| Formula | Space group | Functional | Result |
|---|---|---|---|
| YPdSn2 | P4/nmm | r2SCAN meta-GGA | avg. Bader vol. (Y) 16.9 Å³; avg. Bader vol. (Pd) 24.1 Å³; avg. Bader vol. (Sn) 26.4 Å³ |
| CuB2C8N8 | C2/m | r2SCAN+rVV10 | avg. Bader vol. (Cu) 8.9 Å³; avg. Bader vol. (B) 1.9 Å³; avg. Bader vol. (C) 12.1 Å³; avg. Bader vol. (N) 20.7 Å³ |
| Ag3ZnGa2 | Pmmn | r2SCAN meta-GGA | avg. Bader vol. (Ag) 17.7 Å³; avg. Bader vol. (Zn) 14.1 Å³; avg. Bader vol. (Ga) 16.0 Å³ |
| HfZr2P2 | P4/mbm | r2SCAN meta-GGA | avg. Bader vol. (Hf) 17.6 Å³; avg. Bader vol. (Zr) 14.6 Å³; avg. Bader vol. (P) 20.7 Å³ |